When the band of the bend of OH bonded to Si (one mode per cell) at the reacting site after the step O-HfCl3* + H2O → O-HfCl2(OH)* + HCl (earlier: HfCl4 binds at O-H and loses Cl as HCl) on OH-terminated α-cristobalite SiO2(101) with 4.9 single Si-OH groups per nm² (1.6 nm² supercell) is calculated with rev-vdW-DF2 (remark: such values missed their lab check in r2SCAN+rVV10; the product may have lower forms), the harmonic frequency is 870 1/cm.